DFT results

Crystal, Space group, Case, Theory, Remark, Isotropic ¹⁷⁷Hf hyperfine coupling a [MHz], Axial ¹⁷⁷Hf hyperfine coupling b (A∥ = a + 2b) [MHz]
o-hafnium(IV) oxide, Pca2₁, "vacancy–Sr defect pair (VO–SrHf), charge +1, spin 1/2, on the O site with 3 Hf at a mean 2.10 Å, about C1 symmetry, nucleus: Hf with 7 O at 2.05 to 2.26 Å, 2.08 Å from the atom with the most spin", r²SCAN on HSE06 geometries, this charge is never the stable one; the electron may be partly the host's own; the isotropic part lacks core polarization, -20.4, -0.62